formula	symmetry	functional	d_NN(Fe–Ni) [Å]	closest Ni–Ni contact distance [Å]	d_NN(Ni–Ge) [Å]
FeNi9Ge2	P4/mmm, no. 123	r2SCAN	2.47	2.47	2.50